amorphous indium gallium zinc oxide (In:Ga:Zn = 1:3:2 in atomic ratio) with interstitial hydrogen (168-atom cell, configuration 4, Fermi energy at the conduction band edge, ½H2 reference) was studied in DD-PBE0 (remark: a learned potential made the glass; not checked against measurements), where its site-minimum formation energy, charge +1 equals -0.28 eV, its minimum E_form over sites (q = -1, non-hydride structures omitted at q = -1) equals -0.02 eV and its ΔE_f of OH adjacent to two trapped electrons at its lowest-energy site (q = -1) equals -0.73 eV.
cubic aluminum [Fm-3m] (uniaxial tension along [100] superimposed on a constant hydrostatic pressure of 8 GPa, other stress components relaxed, stress and strain relative to the hydrostatic state) was studied in r2SCAN, where its transverse strain perpendicular to the loading direction and to [010] at 15% tensile strain equals -3.2 %.
Within HSE06, the V_Hf defect in hafnon (hafnium orthosilicate) (ground-state configuration in each charge state) (remark: not checked against measurements) is found to have a lowest principal elastic dipole moment at charge 0 (positive sign: defect expands the lattice) of -1.0 eV, a median of the three elastic dipole tensor eigenvalues for the defect with charge 0 (positive when the crystal tends to expand) of 9.4 eV and a largest eigenvalue of the defect force-dipole tensor at charge 0 (positive when the defect expands the lattice) of 11.0 eV.
Cr5B3 [I4/mcm] (r2SCAN structure) was studied in PBEsol + Boltzmann transport with a constant mean free path (remark: the same calculation in r2SCAN missed its lab check), where its ordinary Hall effect (OHE) coefficient in a weak a-axis magnetic field at 295 K (negative for electrons) equals -0.769 ×10⁻¹⁰ m³/C, its low-field ordinary Hall coefficient R_H at 295 K for B ∥ c equals -2.23 ×10⁻¹⁰ m³/C and its directional mean of the ordinary Hall coefficient for ω_cτ ≪ 1 at 295 K (R_H < 0 for electrons) equals -1.25 ×10⁻¹⁰ m³/C.
Ti(CH3)F3(ads) on Al3Ti(110) with Al termination was studied in rev-vdW-DF2, where its shortest Ti_ads–Ti_surf distance equals 2.64 angstrom, its d(Ti_ads–Al_surf), shortest equals 2.78 angstrom, its d(C_ads–Al_surf), shortest equals 2.18 angstrom, its d(F_ads–Al_surf), shortest equals 1.86 angstrom, its d_Ti–C of the adsorbed species equals 2.29 angstrom and its largest C-H bond length inside the adsorbate equals 1.12 angstrom.
the polar Pca2₁ phase of Hf0.5Zr0.5O2 with 6.25 cat.% Mn and compensating vacancies on 3.12% of O sites (cell and ions relaxed to zero stress, single Hf15Zr15Mn2O62 SQS cell) was studied in r2SCAN (remark: not checked against measurements), where its direction-averaged optical permittivity equals 4.83.
Within r2SCAN, baddeleyite (zirconium dioxide) (triply coordinated oxygen position) is found to have a d(O–Zr) to the closest Zr atom of 2.06 angstrom, an O–Zr stretching force constant for the nearest Zr atom of 6.4 eV/Å², an interatomic distance r_O–Zr (2nd nearest Zr) of 2.07 angstrom, an O–Zr stretching force constant for the 2nd nearest Zr atom of 5.7 eV/Å², a 3rd shortest O–Zr interatomic distance of 2.16 angstrom and an O–Zr bond-stretching force constant k (3rd closest Zr atom) of 3.1 eV/Å².
a 4-layer WSe2 van der Waals homostructure in AbA-CaC-AcA-CaC registry (stacking notation starts at the bottom, capitals mark anions) was studied in r2SCAN+rVV10 (remark: not checked against measurements), where its E_b per interface equals 22.25 meV/Å², its potential step (top vacuum minus bottom vacuum) equals 48.8 mV and its vertical 2D polarization (up is positive) equals 0.432 pC/m.